Computed values

Formula & Space group & Theory & Cell volume per atom [Å^3/atom] \\
\hline
beta-niobium monohydride & - & r2SCAN & 10.4 \\
GeAsH & No. 160 & PBEsol & 22.9 \\
cesium nonachlorodibismuthate & No. 164 & r2SCAN+rVV10 & 33.0 \\
ZrIBr & Pnma & vdW-DF3-opt2 & 28.4 \\